Calculated properties

Compound & Space group & Case & Theory & Valence band maximum below the vacuum level [eV] \\
\hline
Li2SnO3 & Cmc21 & (100) surface, 15.1 Å film & r²SCAN+rVV10 & 6.54 \\
ordered Cd$_{0.8}$Zn$_{0.2}$S & R3m, #160 & (11-20) surface plane, film 8.1 angstroms in thickness & DFT-HSE06 & 6.63 \\
NbHfAlO$_6$ & P4$_2$nm, #102 & (100) surface plane, film 9.3 angstroms in thickness & rMS-RPBEl & 7.51 \\
Pb$_5$S$_2$SeTe$_2$ & C2/m, #12 & (010) surface plane, film 8.7 angstroms in thickness & DFT (LDA) & 4.76 \\